Simulation summary

- monoclinic AgCuLa$_2$Zn$_2$P$_4$ (Cm, no. 8): PBEsol V/N 19 Å^3/atom
- monoclinic ZnMg$_2$C$_3$N$_6$ (C2/m, no. 12), at a pressure of 16 GPa: PBEsol V/N 9 Å^3/atom
- NaRhF6 (R-3): PBEsol V/N 13 Å^3/atom
- hexagonal Ga$_3$IrMg$_3$Ge$_2$ (P$\bar{6}$2m, no. 189): mBEEF V/N 17 Å^3/atom